formula; symmetry; case; theory; remark; result
clean Si(001)-(2×1) apart from the reaction site; -; reaction Cl* + H* → HCl(g) (recombinative desorption) at facing atoms of two dimer rows (Si-Cl and Si-H), 2.36 nm² slab cell; RPBE//r2SCAN+rVV10; "not checked against measurements; a state with two lone dangling bonds may have a lower, spin-polarized form"; "reaction energy to the separated products 1.94 eV; reaction energy ΔE before by-product desorption, products adsorbed 1.89 eV; desorption energy of the gas-phase product 0.05 eV"
freestanding (001)-oriented tetragonal Hf0.5Zr0.5O2 (P42/nmc) thin film with a thickness of 6 cation layers; -; indexed on a 3.6 × 3.6 × 5.2 Å cell, Hf and Zr in alternate planes, in-plane lattice relaxed, with areas as cut, bare; PBEsol on r2SCAN+rVV10 geometries; "not checked against measurements; the film left that phase as it relaxed, and what it became depends on the search"; "slab energy in excess of the bulk crystal divided by the total area of both surfaces 0.906 J m⁻²; ΔE vs. bulk monoclinic (P21/c) 348.2 meV per cation; absolute vacuum-level difference between the two surfaces 0.00 eV"
beta-trisilicon tetranitride; -; Mn_Si defect, charge state -2, 5 unpaired electrons; r²SCAN; -; off-centre shift of manganese relative to the lattice site 0.08 Å
W(001)/orthorhombic Hf0.5Zr0.5O2/W(001) stack with 6.0 extra O atoms per nm²; -; "O atom (bonded to 2 Hf at 2.02 to 2.17 Å and 1 W at 2.07 Å; 2.5 Å from the defect's centre; 1.9 Å into the orthorhombic Hf0.5Zr0.5O2 from the electrode's outer plane that the polarization points away from) at interstitial O (in the electrode's outer plane that the polarization points away from) in a stack"; LAK ΔSCF on r2SCAN geometries; "atoms' shifts narrowly missed their lab check; one small model of the interface; the stack has a lower, rebuilt form; the shift's zero is unsure by a few tenths of an eV"; core-level O 1s binding-energy shift (relative to the mean line 3 to 5.5 Å from the metal in the orthorhombic Hf0.5Zr0.5O2 without the defect) -0.74 eV
amorphous InGaZnO4; -; "H atom (neighbours In at 1.90 Å (which has 5 O), Zn at 2.12 Å (4 O), Ga at 2.14 Å (4 O); nearest O at 2.50 and 2.52 Å) at interstitial H (charge -1; as H on metal; nearest metals In at 1.9 Å, Zn at 2.1 Å, Ga at 2.1 Å, Zn at 2.3 Å and In at 3.1 Å)"; r²SCAN; "such values missed their lab check, which had only other elements; a learned potential made the glass; usually not the lowest form at this charge"; "electric quadrupole coupling constant C_Q of the ²H nucleus 0.035 MHz; quadrupolar asymmetry 0.33"
a 4-atom Ru cluster on bare cubic TaN(100), distorted; -; lowest form found, unreacted with the surface; RPBE; "the same calculation in r2SCAN+rVV10 missed its lab check; a soft, vacancy-free slab, unlike the real crystal"; "energy per atom relative to the bulk metal 1.44 eV; average energy per atom needed to remove all atoms of the cluster from the surface to vacuum as free atoms 4.54 eV"
Ga–O bond cleavage in Ga(OH)2(H2O)-OGa(OH)2(H2O) (a cluster model of Ga2O3) by NH3 in aqueous solution; -; with 3 extra explicit water molecules and 1 M etchant, route where the new group first attaches to the metal; ωB97M-V/SMD//B3LYP-D4; "this method missed its lab check; includes the metal's uptake of water; the metal may hold too few waters; forms with a further bridge, which can be much lower, were left out"; "relative electronic energy of the pre-reactive complex (separated reactants set to zero) -108.7 kJ mol⁻¹; relative electronic energy of TS1 (Ga–N bond forming, separated reactants = 0) -63.6 kJ mol⁻¹; ΔE_elec (separated reactants → INT, bond intact, new metal-bound group other than H2O) -103.9 kJ mol⁻¹; second-step (Ga–O bond scission) transition-state electronic energy relative to the reactants at infinite separation -77.9 kJ mol⁻¹; electronic energy change from the isolated reactants to the product complex -86.9 kJ mol⁻¹"
the gas-phase dissociative ionization e⁻ + PtCl → Pt⁺ + Cl + 2 e⁻; -; -; B2GP-PLYP-D3(BJ)//ωB97X-D3(BJ); not checked against measurements; reaction threshold energy from thermochemistry at 0 K 12.17 eV
V_O with added S near the a-Al2O3/a-InGaZnO4 interface; -; z = 2.4 Å into amorphous InGaZnO4, with z = 0 at interface 1; HSE06; "one site in one model; this method missed its lab check"; isotropic 33S hyperfine parameter at the most spin-polarized atom in charge state +3 33.3 MHz
Mo(110)-(2×1)-O (θ = 1/2, 3-fold hollow sites); -; "surface O atom (bonded to 3 Mo, and to Hf of the adsorbate; 0.1 Å above the adsorbate-free surface's top heavy atom; one of 2 alike) beside intact adsorbed HfCl4, at a coverage of 0.89/nm²"; PBEsol ΔSCF on r2SCAN+rVV10 geometries; "its lab check passed, but had no case like this; at best metastable, as a reacted form is lower"; binding energy Eb of the oxygen 1s level with respect to the Fermi energy after calibration to one experimental line 530.98 eV
amorphous indium zinc oxide with an atomic In:Zn ratio of 1:3; -; Zn atom (bonded to 4 O at 1.93 to 2.08 Å), melt-quench model no. 1, without defects; r²SCAN; "such values missed their lab check; a learned potential made the glass"; "⁶⁷Zn quadrupole coupling C_Q (eQV_zz/h) -20.3 MHz; quadrupolar asymmetry 0.84"
the reaction H2O* → OH* + H* on Al-terminated θ-CuAl2(001); -; -; harmonic transition-state theory on RPBE//rev-vdW-DF2; -; "log₁₀ of the forward rate constant kf (s⁻¹) at 200 °C 10.1; log₁₀ of the forward rate constant kf (s⁻¹) at 300 °C 10.6; log₁₀ of the forward rate constant kf (s⁻¹) at 400 °C 10.9; lg(k_rev/s⁻¹) at 300 °C, site-normalised, unit coverages 2.6; log10 of the reaction probability per incident gas molecule at 300 °C -2.8"
alpha-quartz SiO2; P3221; B on Si's site next to a vacancy of O, charge +1, atom: O with 3 Si at 1.77 to 1.82 Å, 1.8 Å from the defect; PBEsol ΔSCF on r2SCAN geometries; "such values missed their lab check; an unsure alignment"; change in oxygen 1s binding energy from its perfect-crystal value 2.89 eV
polar Pca2₁ ZrO2 containing Mg on 3.12% of cation sites together with compensating O-site vacancies on 1.56% of O sites; -; (001) layer biaxially strained by 0%, one Zr31MgO63 quasirandom cell, no configurational averaging; r2SCAN+rVV10; -; "effective coordination of Mg atoms 5.5; average bond length of Mg 2.108 Å; effective coordination of Zr atoms 6.7; average bond length of Zr 2.143 Å; effective coordination of O atoms 3.4; average bond length of O 2.141 Å"
amorphous In-Ga-Zn oxide (In:Ga:Zn = 2:1:1); -; "Zn atom (bonded to 4 O; 2.84 Å from the defect) at interstitial H (charge -1; as a hydroxyl; nearest metals In at 2.5 Å, In at 2.7 Å, Zn at 2.8 Å, Zn at 2.8 Å and In at 2.9 Å)"; HSE06 on r2SCAN geometries; "such values missed their lab check; a learned potential made the glass; the structure isn't a minimum in HSE06; metals trap two of the electrons, and in HSE06 such forms are almost never as stable as charge +1; includes a lasting rearrangement of the glass"; ⁶⁷Zn quadrupole coupling C_Q (eQV_zz/h) 32.1 MHz
bare (110) face of RuAl; -; "C atom (in C14H17Ru; bonded to 3 C and Ru; one of 2 alike) of reacted Ru(EtCp)2 (split into C14H17Ru (on Al and Ru) and H (on Ru)), at a coverage of 1.00/nm²"; r2SCAN ΔSCF on r2SCAN+rVV10 geometries; "not checked against measurements; other products may be lower"; "core-level C 1s binding-energy shift (relative to C bonded to 3 C and Ru in gaseous Ru(EtCp)2, after adding the adsorbate-free surface's work function) -0.56 eV; initial-state part of the C 1s shift (relative to C bonded to 3 C and Ru in gaseous Ru(EtCp)2, after adding the adsorbate-free surface's work function) 1.46 eV; final-state (screening) part of the C 1s shift (relative to C bonded to 3 C and Ru in gaseous Ru(EtCp)2, after adding the adsorbate-free surface's work function) -2.02 eV"
Sb-substituted Si3Ge (P-4m2, 12.5% of the Ge sublattice, dopant concentration 1.5×10²¹ cm⁻³); -; periodically doped ordered alloy, neutral impurities, r2SCAN cell parameters from before doping, excluding SOC; r²SCAN; not checked against measurements; "energy of the conduction valley at 0.33 of the way from Γ to Z relative to the band edge (undoped host) 0.189 eV; change on doping in the energy of the conduction valley at 0.33 of the way from Γ to Z relative to the band edge 0.100 eV"
amorphous HfO2 with 6.7 OH groups/nm²; -; C atom (bonded to 3 H and C) of intact adsorbed BuSH, at a coverage of 0.84/nm²; PBEsol ΔSCF on r2SCAN+rVV10 geometries; "its lab check passed, but had no case like this; one small patch, and a learned potential made the glass"; C 1s XPS binding energy referred to the vacuum level of the surface before adsorption and calibrated to a single measured peak 289.62 eV
t-phase HfO2 (P42/nmc) with 6.25% Al (cation-site basis) and 1.56% compensating O vacancies (O-site basis); -; lattice-matched to the polar phase's (001) plane under 0% biaxial strain, own minimum-energy orientation, cation disorder from a single Hf30Al2O63 SQS; LDA; "the same calculation in r2SCAN+rVV10 missed its lab check; the tetragonal cell is distorted, and is tetragonal only on average"; relative energy with respect to the ferroelectric Pca2_1 film 23.9 meV per formula unit
oxidation of the Ge–Ge bond in the germanium cluster model GeF3–GeH3 by HO2⁻ in aqueous solution; -; 3 extra explicit H2O, [etchant] = 1 M, multistep oxidation pathway; ωB97M-V/C-PCM//B3LYP-D4; "this method missed its lab check; the vibrations don't confirm a saddle"; Gibbs energy of the fifth transition state relative to the separated reactants (Ge-O forms and Ge-O breaks, 25 °C) 8.7 kJ/mol
clean Ru(0001); -; "surface Ru atom (bonded to 9 Ru, and to Cl of the adsorbate; level with the adsorbate-free surface's top heavy atom; one of 6 alike) beside reacted Cl2 (split into 2 × Cl (on Ru)), at a coverage of 0.99/nm²"; RPBE ΔSCF on r2SCAN+rVV10 geometries; other products may be lower; "binding energy Eb of the ruthenium 3d5/2 level with respect to the Fermi energy after calibration to one experimental line 279.71 eV; XPS chemical shift of Ru 3d5/2 from the substrate component -0.29 eV"
IrSi(011) (axes b < a < c), Si-terminated, with an atomic F adlayer; -; simulation cell of 1.57 nm² in the surface plane; r2SCAN+rVV10//rev-vdW-DF2; "not checked against measurements; the surface itself rearranges; at best metastable in rev-vdW-DF2; may be far too high, as forms that rebuild the surface were set aside"; ΔEf per adsorbate at 12.7 nm^-2 vs. F2(g), mean -3.71 eV
amorphous In2O3; -; "O atom (bonded to 4 In; 2.82 Å from the defect) at interstitial H (charge -1; as a hydroxyl; nearest metals In at 2.6 Å, In at 2.7 Å, In at 2.8 Å, In at 2.9 Å and In at 2.9 Å)"; r²SCAN; "such values missed their lab check; a learned potential made the glass; it may ionize in a larger cell; metals trap two of the electrons, and in HSE06 such forms are almost never as stable as charge +1; includes a lasting rearrangement of the glass"; "C_Q(¹⁷O) -1.61 MHz; quadrupolar asymmetry 0.55"
gas-phase dissociative ionization e⁻ + AlCl(OtBu) → AlCl⁺ + OtBu + 2 e⁻; -; -; ωB97M-V//ωB97X-D3(BJ); not checked against measurements; reaction threshold energy from thermochemistry at 0 K 11.99 eV
amorphous gallium zinc oxide with an atomic Ga:Zn ratio of 1:1; -; "O atom (bonded to 2 Ga and 1 Zn; 3.27 Å from the defect) at an O vacancy (charge +2; the missing O was bonded to 1 Ga and 3 Zn; nearest metals Zn at 2.0 Å, Zn at 2.3 Å, Zn at 2.5 Å, Ga at 3.2 Å and Ga at 3.2 Å)"; r²SCAN; "not checked against measurements; a learned potential made the glass; includes a lasting rearrangement of the glass; without the cell's charged background, about 0.2 eV higher per unit of positive charge; with the core hole its sign may differ"; "O 1s XPS binding energy shift (initial-state approximation) referenced to the mean of all O sites in the defect-free film 0.52 eV; O 1s binding energy shift without final-state effects, relative to the same atom in the absence of the defect 0.50 eV"
aqueous oxidation of the Ge-Si bond of GeH2(SiH3)-SiH3 (a cluster model of SiGe) by peracetic acid with HF; -; 3 extra waters included explicitly, relative to the preassociated etchant at 1 M, single-step oxidation path; ωB97M-V/C-PCM//B3LYP-D4; this method missed its lab check; "ΔG(separated reactants → reactant complex) at 25 °C 37.6 kJ mol⁻¹; Gibbs energy of the transition state relative to the separated reactants (Ge-O forms, Si-O forms, Ge-Si breaks, O-O breaks and 2 H transfers, 25 °C) 117.7 kJ/mol; G(product complex) − G(separated reactants) at 25 °C -395.7 kJ mol⁻¹"
Pb/Ta co-substituted anatase TiO2 with 1 Pb and 2 Ta on the Ti sublattice per 8 f.u.; -; stress-free P2 structure, lowest-energy arrangement identified, parent anatase axes, a ≤ b; PBEsol; the same calculation in PBEsol on the r2SCAN+rVV10 structure missed its lab check; "ε∞ along a 5.95; high-frequency dielectric constant along b 5.95; electronic (ion-clamped) permittivity along c 5.49"
the gas-phase reaction HfCpCl3 + SiH3NHSiH3 → Hf(N(SiH3)2)CpCl2 + HCl; -; "second reactant: a molecular model of an imide bridge; surface modeled: silicon nitride"; transition-state theory with Eckart tunneling on PBE0-D3(BJ)//ωB97X-D3(BJ); not checked against measurements; "log10 of the bimolecular rate constant in cm³/(molecule·s) at 100 °C (high-pressure limit) -26.1; log10 of the bimolecular rate constant in cm³/(molecule·s) at 200 °C (high-pressure limit) -24.1; log10 of the bimolecular rate constant in cm³/(molecule·s) at 300 °C (high-pressure limit) -22.8; log10 of the bimolecular rate constant in cm³/(molecule·s) at 400 °C (high-pressure limit) -21.8"
gaseous SiH3(NH2); -; name: aminosilane; ωB97X-D3(BJ); -; "zero-point vibrational energy 1.379 eV; lowest vibrational frequency in the harmonic approximation 176 cm-1; ω_max (harmonic) 3701 cm-1"
Al3Ni; Pnma, No. 62; Al_i defect; r²SCAN; "not checked against measurements; its lowest form is Al on Ni's site plus Ni interstitial"; "activation volume of migration along the c axis -0.4 Å^3; effective attempt frequency from the Vineyard formula, c direction 53 THz; unstable-mode frequency (magnitude) at the saddle point for diffusion along [001] 1.8 THz"
lithium aluminide; Fd-3m, No. 227; V_Li defect; RPBE + transition-state theory with r2SCAN vibrations; "the same calculation in r2SCAN missed its lab check on diffusion in compounds; the barrier is too low for transition-state theory"; lg D of the migrating defect, D in cm² s⁻¹, 300 °C -3.4
t-phase Hf0.5Zr0.5O2 (P42/nmc) with 6.25% Ga (cation-site basis) and 1.56% compensating O vacancies (O-site basis); -; lattice-matched to the polar phase's (001) plane under 0% biaxial strain, own minimum-energy orientation, cation disorder from a single Hf15Zr15Ga2O63 SQS; LDA; "not checked against measurements; the tetragonal cell is distorted, and is tetragonal only on average"; "shortest cell edge in the pseudocubic setting 4.986 Å; pseudocubic lattice parameter bpc, with apc ≤ bpc ≤ cpc 5.013 Å; longest pseudocubic axis 5.185 Å"